Simulation summary

Calculations on monoclinic CuAu3In5Sn3 (Cm) with MACE-MPA-0 (machine-learned potential) yield a transverse sound velocity v_t of the polycrystalline aggregate of 1.352 km/s and an elastic Debye temperature θ_D of 156.1 K. Calculations on a nanosheet of trigonal PbZnTe2 (P3m1) (1L) with TASK yield a m_h* (harmonic average over directions) of 1.059 m₀. Calculations on the (110) surface plane of monoclinic Cs2TaF2Br4 (C2/m) (6.1 Å thin film) with DFT (PBEsol) yield a surface formation energy of 0.06 J/m2. With HSE06 hybrid DFT, we obtain for a Ga atom occupying a Zn lattice site in tetragonal BaSr4Zn (P4/mmm) (1 of 4 replaced) a near-Fermi-level density of states (DOS, window half-width ≈ 0.4 eV) of 0.993 states/eV per atom. With r2SCAN meta-GGA, we obtain for the (10-10) surface plane of hexagonal AuAg5 (P-62m) (8.6 Å thin film) a near-Fermi-level density of states (DOS, window half-width ≈ 0.2 eV) of 0.342 states/eV per atom. Calculations on cubic YPdZn4 (F-43m) with OFR2 yield a near-Fermi-level density of states (DOS, window half-width ≈ 0.4 eV) of 0.536 states/eV per atom. As measured, undoped MgTi2O5 (Cmcm) has a band gap of 3.6 eV (298 K). Calculations on Se substituting for Mg in karrooite (MgTi2O5) (Cmcm) (1 in 6) with HSE06 hybrid DFT yield a calculated widest band gap in the vicinity of the Fermi level of 2.183 eV and a calculated HOMO-LUMO gap of 2.137 eV. As measured, NaCl (Fm-3m) has an electron affinity of 0.5 eV (single crystal, from Ag vacuum threshold minus Ag contact barrier, internal photoemission threshold). With r2SCAN meta-GGA, we obtain for the (001) surface plane of sodium chloride (14.0 Å thin film) an electron affinity of 1.07 eV. Calculations on a neutral vacancy on the Zn sublattice in orthorhombic Y2ZnAl (Amm2) (supercell size: 24 atoms) with r2SCAN meta-GGA yield a largest host-atom relaxation distance of 0.136 angstrom. With DFT-LDA, we obtain for the (100) surface plane of monoclinic Ta6WC7 (C2/m) (9.8 Å thin film) (remark: doubtful: it includes the strain energy of another functional's geometry) a surface formation energy of 2.56 J/m2. Calculations on Sr3CaAu2P2 (Cm) with HSE06 hybrid DFT yield an E_form of -0.91 eV atom⁻¹. With HSE06 hybrid DFT, we obtain for rhombohedral NiTeO2 (R-3m) a highest spin magnetic moment among all atomic sites of 1.721 μ_B. Calculations on rhombohedral LaAg8Te6 (R-3) with vdW-DF-C09 yield a near-Fermi-level density of states (DOS, window half-width ≈ 0.4 eV) of 0.395 states/eV per atom. With HSE06+D3(BJ), we obtain for a nanosheet of monoclinic HfZr2S3Se3 (Cm) (2 ML) a calculated E_g^dir of 1.527 eV. With r²SCAN+D3(BJ)-ATM, we obtain for K2TlCl3 (Immm) (remark: doubtful) a m_h* (harmonic average over directions) of 0.978 m₀. Calculations on TaRh7 (Fm-3m) with MS-PBEl yield a near-Fermi-level density of states (DOS, window half-width ≈ 0.4 eV) of 0.960 states/eV per atom.